| compound | space group | system | theory | calculated smallest direct gap [eV] | experiment |
|---|---|---|---|---|---|
| KRbAu2O4 | Amm2 | -2% biaxial strain in the (001) plane | HSE06@PBE | 3.774 | - |
| B1 ZnO | - | under biaxial strain of +1.6% in the (001) plane, other dimensions fixed | HSE06@PBE | 3.483 | unstrained ZnO (P63mc): band gap = 3.2 eV (300 K) |